ZB InP, carbon replacing phosphorus, q = -1, without phonon-carrier scattering
functional: HSE06 (partly with r²SCAN force constants) + T-matrix and Boltzmann transport
remark: the same calculation in r2SCAN missed its lab check on dopants that give free carriers; the defect's scattering is probably a little low
defect density threshold for 10% suppression of κ_ph at T = 300 K: 1.5e+19 cm⁻³
defect density threshold for 50% suppression of κ_ph at T = 300 K: 2.3e+20 cm⁻³